{"formula": "adsorbate-free W (110) facet", "case": "C atom (bonded to H, 2 C and Mo, and to W of the surface; C-C 1.43 Å, C-Mo 2.26 Å, C-surface W 2.45 Å) of intact adsorbed Mo(C6H6)2, 0.88 nm⁻² coverage", "xc": "PBEsol ΔSCF on r2SCAN+rVV10 geometries", "remark": "not checked against measurements; partly dissociated, with a bond stretched by over 18%", "core-level C 1s binding-energy shift (relative to C bonded to H, 2 C and Mo in gaseous Mo(C6H6)2, after adding the adsorbate-free surface's work function) [eV]": -0.20}
{"formula": "ordered Hf₀.₅Zr₀.₅O₂", "sg": "Pc, monoclinic", "case": "O self-interstitial next to W on the Hf site (Oᵢ–W_Hf), polar orthorhombic phase, Hf and Zr in alternate (001) planes, charge -2, spin 1, about C1 symmetry, nucleus: Zr with 8 O at 2.06 to 2.87 Å, 3.51 Å from the atom with the most spin", "xc": "DD-PBE0 on HSE06 geometries", "remark": "hardly checked against measurements for such a metal; the isotropic part lacks core polarization", "⁹¹Zr anisotropic hyperfine coupling constant b (A∥ = a + 2b) [MHz]": -0.31}
{"formula": "HfSiO₄ (amorphous)", "case": "reaction Si-O + CH3OH → Si-OCH3 + H-O of one molecule with one Si-O bond, one reaction site chosen for a low transition state: 1.6 Å bond, attacked Si 4-fold coordinated by O, leaving O linked to 1 Si and 1 Hf at 151° from the bond", "xc": "transition-state theory on r2SCAN+rVV10", "remark": "not checked against measurements; a learned potential made the glass; other bonds change too; may be several orders of magnitude too high; the search is unsure in glasses with a metal; includes the molecule's move from another atom, where it may react more easily; the attacked bond doesn't fully break; no tunnelling or back reaction", "base-10 logarithm of the unimolecular rate constant in s⁻¹ for reaction of the pre-reactive complex at 25 °C": -9.1}
{"formula": "the reaction CH3OH* → CH3O* + H* on Mo(110) precovered with 8.9 Cl per nm²", "case": "1.12 nm² cell", "xc": "harmonic transition-state theory on RPBE//rev-vdW-DF2", "remark": "the reactant is unbound in this method, so this means little", "200 °C forward rate constant, log10(k/s⁻¹)": -4.9, "300 °C forward rate constant, log10(k/s⁻¹)": -2.3, "400 °C forward rate constant, log10(k/s⁻¹)": -0.5}
{"formula": "Ni_i in amorphous AlN", "case": "averaged over cells with only the lowest-energy site of each counted", "xc": "r2SCAN+rVV10 on r2SCAN geometries", "remark": "not checked against measurements; a learned potential made the glass; charge or spin leaves the guest in some cells; inside a band", "triple donor level (2+/3+) above Ev [eV]": -0.52}
{"formula": "non-crystalline In-Zn oxide of metal composition In:Zn = 5:1", "case": "O atom (bonded to 3 In and 1 Zn at 2.07 to 2.19 Å), quenched structure 4, no defects", "xc": "r2SCAN with semicore states", "remark": "such values missed their lab check; a learned potential made the glass", "C_Q(¹⁷O) [MHz]": 1.86}
{"formula": "lone Au ad-atom on Fe(100)", "xc": "transition-state theory on RPBE", "remark": "the same calculation in r2SCAN+rVV10 missed its lab check on barriers; the prefactor is assumed, and may be tenfold off", "site-exchange rate per path with a top-layer atom, 25 °C [s⁻¹]": 0.013, "site-exchange rate per path with a top-layer atom, 100 °C [s⁻¹]": 8.6, "site-exchange rate per path with a top-layer atom, 250 °C [s⁻¹]": 14000, "site-exchange rate per path with a top-layer atom, 400 °C [s⁻¹]": 880000}
{"formula": "adsorbed HCO on Rh(211) bearing 1.7 preadsorbed 1,1,1,5,5,5-hexafluoroacetylacetonate (hfac) groups per nm²", "case": "1.78 nm² cell, hfac: hexafluoroacetylacetonate", "xc": "r2SCAN+rVV10//rev-vdW-DF2", "remark": "the same calculation in rev-vdW-DF2 missed its lab check on clean surfaces; the layer has a lower arrangement that the search missed; the search may have missed a lower arrangement of the layer; the slab's lower magnetic state isn't used", "E_form (ref. CH₄(g), H₂O(g), H₂(g)) [eV]": 1.08}
{"formula": "β-gallia", "case": "Mn on the Ga site (MnGa), octahedral Ga site, charge state +1, 3 unpaired electrons", "xc": "HSE06", "on-site spring constant k_min of manganese in the most compliant direction [eV/Å²]": 25.2, "on-site force constant of Mn along the intermediate principal axis [eV/Å²]": 28.8, "Mn self-force constant along the stiffest principal axis [eV/Å²]": 30.6}
{"formula": "NbAl₃ (niobium trialuminide)", "sg": "I4/mmm, tetragonal", "case": "He trapped at a vacancy of Nb, He at a site neighboring 12 Al", "xc": "r²SCAN", "q_Bader(He) [e]": -0.11, "V_Bader(He) [Å^3]": 6.2}
{"formula": "the reaction Al(CH3CH(CH2)CH3)Br* → AlBr* + CH3CH(CH2)CH3* on Al-terminated D023-ZrAl3(110)", "xc": "optB88-vdW//rev-vdW-DF2", "remark": "the same calculation in rev-vdW-DF2 missed its lab check", "activation energy from the adsorbed reactant [eV]": 0.49}
{"formula": "non-crystalline Ga-Zn oxide of metal composition Ga:Zn = 5:1", "case": "O atom (bonded to 3 Ga; 3.60 Å from the defect) at an O vacancy (charge 0; the missing O was bonded to 3 Ga; nearest metals Ga at 1.3 Å, Ga at 1.4 Å, Ga at 3.0 Å, Ga at 3.2 Å and Ga at 3.5 Å)", "xc": "r²SCAN", "remark": "such values missed their lab check; a learned potential made the glass; includes a lasting rearrangement of the glass", "C_Q(¹⁷O) [MHz]": 5.10, "EFG asymmetry parameter η": 0.43}
{"formula": "zinc-blende GeSi", "sg": "F-43m", "case": "Cr on Ge's site, ordered model, charge -1, 3 unpaired electrons, no free-carrier scattering", "xc": "HSE06 (partly with r2SCAN force constants) + T-matrix and Boltzmann transport", "remark": "the same calculation in r2SCAN missed its lab check on dopants that give free carriers; leaves out scattering by the defect's spin or reorientation; rough, as its electronic state depends on the k-points; the real, disordered material conducts heat much less well; rough, as an atom is too loosely held to be harmonic", "lattice contribution to the thermal conductivity at 300 K with 1 × 10¹⁷ defects per cm³ [W/(m K)]": 129, "lattice thermal conductivity at 300 K for a defect concentration of 1 × 10¹⁸ cm⁻³ [W/(m K)]": 117, "lattice thermal conductivity (LTC) with 1 × 10^19 defects/cm^3 at T = 300 K [W/(m K)]": 74.0, "lattice heat conductivity for 1 × 10²⁰ defects per cubic centimetre at 300 K [W/(m K)]": 23.9, "lattice thermal conductivity κL (300 K, 1e21 defects/cm³) [W/(m K)]": 5.29}
{"formula": "adsorbate-free Co (0001) facet", "case": "C atom (bonded to H and 2 C, and to Co of the surface; C-C 1.43 to 1.44 Å, C-surface Co 2.02 Å; one of 2 alike) of intact adsorbed PhSH, 1.19 nm⁻² coverage", "xc": "RPBE ΔSCF on r2SCAN+rVV10 geometries", "remark": "its lab check passed, but had no case like this; at best metastable, as a reacted form is lower", "binding energy of the C 1s photoemission line (zero at the Fermi level, calibrated using one measured line) [eV]": 284.37}
{"formula": "inward diffusion of N at the Pt(111) surface", "case": "the most weakly bound atom of an adsorbed layer of 10.6 N atoms/nm² (5 per cell), with the others left on the surface, from its most stable site up to 2.15 Å deep to that 2.15 to 4.3 Å deep", "xc": "rev-vdW-DF2 + harmonic transition-state theory", "remark": "not checked against measurements", "log10 k (k in s⁻¹) at 200 °C": 1.3, "log10 k (k in s⁻¹) at 300 °C": 3.4, "log10 k (k in s⁻¹) at 400 °C": 4.9}
{"formula": "the reaction TiCpCl3* → Ti(cyclo[CCHCHCHCH])Cl3* + H* on Al-terminated Al3Ti(110) precovered with 5.0 C2H5 per nm²", "case": "1.4 nm² cell", "xc": "harmonic transition-state theory on RPBE//rev-vdW-DF2", "remark": "the layer rearranges into a higher form than its reference, and a lower one may exist; may be too fast, as any rise to the separated fragments isn't counted; the reactant is unbound in this method, so this means little", "200 °C forward rate constant, log10(k/s⁻¹)": -28.8, "300 °C forward rate constant, log10(k/s⁻¹)": -21.7, "400 °C forward rate constant, log10(k/s⁻¹)": -16.6}